Computed values

With r2SCAN, we obtain for monoclinic palladium pyrophosphate (C2/c, no. 15) (at 600 K) a lattice thermal conductivity (a) of 3.8 W/(m K), a lattice thermal conductivity (b) of 2.5 W/(m K) and a lattice thermal conductivity (c) of 2.8 W/(m K). Calculations on tetragonal Hf3Te2 (I4/mmm, no. 139) with PBEsol with spin–orbit coupling yield a superconducting gap of 0.016 meV, a London penetration depth of 78 nm, a coherence length of 4100 nm, a Sommerfeld coefficient with phonon enhancement of 6.8 mJ/(K² mol of formula units), a states of both spins at Fermi level of 0.42 per eV per atom and a plasma energy of 3.0 eV. Experiment gives AlN (P63mc) a cohesive energy of 5.76 eV per atom (heats of formation). Experiment gives AlN (wurtzite, P63mc) a density of 3.3 g/cm³ (298 K). Calculations on cubic aluminum nitride (F-43m, no. 216) with r2SCAN yield an energy above hull of 24 meV/atom, a cohesive energy of 5.80 eV/atom and a density of 3.26 g/cm³. With r²SCAN and r²SCAN+rVV10, we obtain for monoclinic CaSb2S4 (C2, no. 5) a static permittivity of 31.1. With r2SCAN, we obtain for triclinic BaGeB2Se6 (P1, no. 1) a largest longitudinal e of 0.74 C/m², a largest longitudinal d of 17.5 pC/N, a largest shear d of 34.7 pC/N, a size of hydrostatic d of 8.1 pC/N, a largest longitudinal g of 163 mV m/N and a largest thickness coupling k2 of 6.1 %. Calculations on monoclinic Cu2ZnSiTeSe3 (Cm, no. 8) with r2SCAN (remark: signs depend on the cell's orientation) yield a piezoelectric stress coefficient (e11) of -0.02 C/m², a piezoelectric stress coefficient (e12) of -0.01 C/m², a piezoelectric stress coefficient (e13) of -0.04 C/m², a piezoelectric stress coefficient (e15) of -0.01 C/m², a piezoelectric stress coefficient (e24) of 0.03 C/m² and a piezoelectric stress coefficient (e26) of -0.01 C/m². With r2SCAN, we obtain for Ba3Al4O9 (P-1) (at 600 K) a median free path (heat carriers) of 19 nm, a median speed (heat carriers) of 2.4 km/s and a median lifetime (heat carriers) of 6.6 ps. With r2SCAN, we obtain for SrZr(AsO4)2 (C2/m) a theoretical least direct gap of 4.19 eV. With r²SCAN+U, we obtain for trigonal Co4Nb2O9 (P-3c1, no. 165) a rms displacement along one axis at 298 K (Co) of 0.078 Å, a rms displacement along one axis at 298 K (Nb) of 0.067 Å and a rms displacement along one axis at 298 K (O) of 0.082 Å. Calculations on orthorhombic RuOF3 (P212121, no. 19) (at 600 K) with r2SCAN yield a frequency below which heat is carried in 100 nm grains (50%) of 62 cm-1 and a frequency below which heat is carried in 100 nm grains (90%) of 307 cm-1. With HSE06 with spin–orbit coupling, we obtain for rhombohedral CdAlBiTe (R3m, no. 160) a undoped conductivity over relaxation time (300 K) of 0.092 ×10¹⁸ per Ω m s, a undoped conductivity over relaxation time (600 K) of 0.48 ×10¹⁸ per Ω m s and a undoped conductivity over relaxation time (900 K) of 1.1 ×10¹⁸ per Ω m s. In the lab, FeSi2 (Cmce) shows a static permittivity of 31 (β, direct measurement). Calculations on orthorhombic iron disilicide (Cmce, no. 64) with r2SCAN yield a static permittivity of 39.2. With r²SCAN with spin–orbit coupling, we obtain for holes in the valence band of trigonal SrCaMg2Sn2 (P3m1, no. 156) (remark: The undoped crystal's own electrons and holes change the coefficient by 10 μV/K or more up to 10²⁰ per cm³ at 300 K, up to 10²⁰ at 600 K and up to 10²⁰ at 900 K, and the second set's often at heavier doping and lower temperature too. Those values, of which some even have their sign reversed, hang on the overlap, and on giving electrons and holes the same relaxation time. r2SCAN can close a real gap. HSE06 gives these bands no gap) a Seebeck coefficient at 300 K (doping 1e+18 per cm³) of -26 μV/K, a Seebeck coefficient at 300 K (doping 1e+19 per cm³) of -25 μV/K, a Seebeck coefficient at 300 K (doping 1e+20 per cm³) of -21 μV/K and a Seebeck coefficient at 300 K (doping 1e+21 per cm³) of 21 μV/K. With r2SCAN, we obtain for rhombohedral Hf4C3 (R-3m, no. 166) an energy of formation of -0.95 eV/atom. Calculations on monoclinic BaSr2CaTe4 (P2/m, no. 10) (at 300 K) with r²SCAN+rVV10 yield a cubic forces at classical thermal displacements percent of harmonic of 20, a four phonon percent of heat carrying phonons scattering of 11 and a tunnelling percent of conductivity of 4. With r²SCAN with spin–orbit coupling, we obtain for holes in Sr3GaP3 (Cmce) (remark: The undoped crystal's own electrons and holes change the coefficient by 10 μV/K or more up to 10¹⁸ per cm³ at 900 K, and the second set's often at heavier doping and lower temperature too. Those values hang on the gap, and on giving electrons and holes the same relaxation time. r2SCAN usually makes a gap too narrow. HSE06 gives these bands a gap of 1.37 eV) a Seebeck coefficient at 300 K (doping 1e+18 per cm³) of 487 μV/K, a Seebeck coefficient at 300 K (doping 1e+19 per cm³) of 295 μV/K, a Seebeck coefficient at 300 K (doping 1e+20 per cm³) of 143 μV/K and a Seebeck coefficient at 300 K (doping 1e+21 per cm³) of 62 μV/K. Calculations on hexagonal Na3Ba2B6O12F (P63/m, no. 176) with r2SCAN yield a highest phonon frequency of 1573 cm-1, a mean phonon frequency of 523 cm-1, a Debye temperature of the mean phonon frequency of 1004 K, a widest phonon gap of 180 cm-1, a zero point energy of 97.3 meV/atom and an isochoric specific heat at 298 K of 0.622 J/(g K). Calculations on CoSn (P6/mmm) with r2SCAN yield a rms displacement at 298 K (Co, c) of 0.079 Å, a rms displacement at 298 K (Co, perpendicular to c) of 0.075 Å, a rms displacement at 298 K (Sn, c) of 0.076 Å and a rms displacement at 298 K (Sn, perpendicular to c) of 0.077 Å. With r2SCAN, we obtain for tetragonal ordered Hf0.25Zr0.75O2 (I-42m, no. 121) an elastic constant (C11) of 481 GPa, an elastic constant (C12) of 133 GPa, an elastic constant (C13) of 65.5 GPa, an elastic constant (C33) of 302 GPa, an elastic constant (C44) of 24.0 GPa and an elastic constant (C66) of 71.6 GPa. Calculations on tetragonal RaZnAsF (P4/nmm, no. 129) with r2SCAN yield a rms displacement along one axis at 298 K (Ra) of 0.096 Å, a rms displacement along one axis at 298 K (Zn) of 0.111 Å, a rms displacement along one axis at 298 K (As) of 0.096 Å and a rms displacement along one axis at 298 K (F) of 0.113 Å. With r²SCAN+U, we obtain for triclinic LiMnO(AsO4) (P-1, no. 2) a rms displacement along one axis at 0 K (Li) of 0.094 Å, a rms displacement along one axis at 0 K (Mn) of 0.035 Å, a rms displacement along one axis at 0 K (As) of 0.033 Å and a rms displacement along one axis at 0 K (O) of 0.055 Å. With r²SCAN and r²SCAN+rVV10, we obtain for SrAu2GeSe2S2 (C2) a highest polar longitudinal frequency of 376 cm-1. Calculations on orthorhombic Na2Li3CoO4 (Pnnm, no. 58) with HSE06 yield an electronic permittivity of 3.13, a refractive index of 1.77, a birefringence of 0.041, a reflectance below the gap of 0.077 and an electronic polarisability of 10.4 Å³ per formula unit. Calculations on the Rh 3d level in tetragonal Mg2Rh5GaB2 (P4/mbm, no. 127) (reference: rhodium, in space group 225) with r2SCAN yield a binding energy from the Fermi level of 307.14 eV, a binding energy shift of -0.06 eV, an initial state part of the shift of -0.47 eV and a screening part of the shift of 0.41 eV.